When Na3UI2Br6 in C2/m is calculated with r2SCAN+U, the VBM-referenced center of mass of the occupied Br 4p partial DOS is -2.39 eV.
We ran r2SCAN+U+rVV10 on TlAgFeBr4 in I-4 and found that its VBM-referenced center of mass of the occupied Fe 3d partial DOS is -4.24 eV, its Br 4p orbital occupancy per atom is 5.5 and its VBM-referenced center of mass of the occupied Br 4p partial DOS is -2.33 eV.
We ran r2SCAN+rVV10 on BiAuS2 in R-3m and found that its VBM-referenced center of mass of the occupied S 3p partial DOS is -2.96 eV.
When NaMnPaS4 in Imma is calculated with r²SCAN, the VBM-referenced center of mass of the occupied S 3p partial DOS is -2.63 eV.
We ran r2SCAN+rVV10 on RbBiGe2Cl8 in P-1 and found that its VBM-referenced center of mass of the occupied Ge 4s partial DOS is -5.44 eV, its Ge 4p orbital occupancy per atom is 1.6, its Cl 3p orbital occupancy per atom is 5.4 and its VBM-referenced center of mass of the occupied Cl 3p partial DOS is -2.27 eV.
When RaZnCm2S5 in I4/mcm is calculated with r²SCAN, the VBM-referenced center of mass of the occupied S 3p partial DOS is -2.19 eV.
When Rb2Ge3P3 in C2/m is calculated with r2SCAN+rVV10, the VBM-referenced center of mass of the occupied P 3p partial DOS is -2.55 eV.
When Ca2AgSbS4 in Fmm2 is calculated with r²SCAN, the VBM-referenced center of mass of the occupied S 3p partial DOS is -3.07 eV.
We ran r2SCAN+U on BaAg2NpBr8 in P-1 and found that its VBM-referenced center of mass of the occupied Np 5f partial DOS is -1.89 eV, its Br 4p orbital occupancy per atom is 5.4 and its VBM-referenced center of mass of the occupied Br 4p partial DOS is -2.24 eV.
When Cs3(B12H12)Br in R-3m is calculated with r²SCAN, the VBM-referenced center of mass of the occupied Br 4p partial DOS is -0.22 eV.
We ran r²SCAN on ZnGa4As4S in R3m and found that its VBM-referenced center of mass of the occupied As 4s partial DOS is -11.04 eV, its As 4p orbital occupancy per atom is 3.7, its VBM-referenced center of mass of the occupied As 4p partial DOS is -3.05 eV, its S 3p orbital occupancy per atom is 5.0 and its VBM-referenced center of mass of the occupied S 3p partial DOS is -3.96 eV.
We ran r2SCAN+rVV10 on RbSnBrCl2 in P2_1/m and found that its VBM-referenced center of mass of the occupied Br 4p partial DOS is -1.73 eV, its Cl 3p orbital occupancy per atom is 5.5 and its VBM-referenced center of mass of the occupied Cl 3p partial DOS is -2.33 eV.
When Ac2PH2Cl in P-3m1 is calculated with r²SCAN, the VBM-referenced center of mass of the occupied H 1s partial DOS is -2.23 eV, the Cl 3p orbital occupancy per atom is 5.3 and the VBM-referenced center of mass of the occupied Cl 3p partial DOS is -4.72 eV.
When Bi2TeSeCl2 in P3m1 is calculated with r2SCAN+rVV10, the VBM-referenced center of mass of the occupied Te 5p partial DOS is -1.58 eV, the Se 4p orbital occupancy per atom is 4.4, the VBM-referenced center of mass of the occupied Se 4p partial DOS is -2.02 eV, the Cl 3p orbital occupancy per atom is 5.5 and the VBM-referenced center of mass of the occupied Cl 3p partial DOS is -2.82 eV.
When Fr2AuSbCl6 in Fm-3m is calculated with r2SCAN+rVV10, the VBM-referenced center of mass of the occupied Cl 3p partial DOS is -3.85 eV.
When CsRb2LaI6 in R3 is calculated with r2SCAN+rVV10, the VBM-referenced center of mass of the occupied La 4f partial DOS is -0.39 eV, the I 5p orbital occupancy per atom is 5.6 and the VBM-referenced center of mass of the occupied I 5p partial DOS is -0.68 eV.
When NaPaSe2S in Cmcm is calculated with r2SCAN+rVV10, the VBM-referenced center of mass of the occupied S 3p partial DOS is -1.97 eV.
We ran r2SCAN+rVV10 on Ac2HgS4 in C2/m and found that its VBM-referenced center of mass of the occupied S 3p partial DOS is -1.43 eV.
We ran r2SCAN+rVV10 on CsBaNbSe4 in P2_1/m and found that its VBM-referenced center of mass of the occupied Se 4p partial DOS is -1.65 eV.
When GeVI4 in C2/m is calculated with r2SCAN+U+rVV10, the VBM-referenced center of mass of the occupied I 5p partial DOS is -2.75 eV.
We ran r2SCAN+rVV10 on Rb2NpSbTe4 in P2/m and found that its VBM-referenced center of mass of the occupied Sb 5s partial DOS is -8.62 eV, its Sb 5p orbital occupancy per atom is 2.6, its Te 5s orbital occupancy per atom is 1.8, its VBM-referenced center of mass of the occupied Te 5s partial DOS is -10.51 eV, its Te 5p orbital occupancy per atom is 4.7 and its VBM-referenced center of mass of the occupied Te 5p partial DOS is -1.95 eV.
When TlZnSbCl6 in P312 is calculated with r2SCAN+rVV10, the VBM-referenced center of mass of the occupied Sb 5s partial DOS is -7.16 eV, the Sb 5p orbital occupancy per atom is 1.9, the Cl 3p orbital occupancy per atom is 5.5 and the VBM-referenced center of mass of the occupied Cl 3p partial DOS is -2.57 eV.
We ran r2SCAN+rVV10 on KTlSe3 in Cmc2_1 and found that its VBM-referenced center of mass of the occupied Se 4p partial DOS is -2.57 eV.
We ran r2SCAN+rVV10 on Ba2SnS5 in P2_1/c and found that its VBM-referenced center of mass of the occupied S 3p partial DOS is -1.98 eV.